1. Ca₂Hg [Pnma]: DFT (r2SCAN) elastic constant (C11) 36.1 GPa, elastic constant (C12) 26.5 GPa, elastic constant (C13) 20.2 GPa, elastic constant (C22) 40.8 GPa, elastic constant (C23) 28.5 GPa, elastic constant (C33) 54.2 GPa
2. AlGa₂La₂ [C2/m]: DFT (r2SCAN) elastic constant (C11) 80.6 GPa, elastic constant (C12) 53.8 GPa, elastic constant (C13) 23.1 GPa, elastic constant (C22) 101 GPa, elastic constant (C23) 35.2 GPa, elastic constant (C33) 122 GPa
3. CrS₈Ti₄ [C2/m]: DFT (r2SCAN) elastic constant (C44) 62.1 GPa, elastic constant (C55) 41.4 GPa, elastic constant (C66) 42.6 GPa, elastic constant (C15) -0.4 GPa, elastic constant (C25) -8.2 GPa, elastic constant (C35) 5.1 GPa
4. C14H16 [P-1]: r²SCAN+rVV10 elastic constant (C24) 0.3 GPa, elastic constant (C25) 1.6 GPa, elastic constant (C26) -0.6 GPa, elastic constant (C34) -2.5 GPa, elastic constant (C35) -1.8 GPa, elastic constant (C36) 0.5 GPa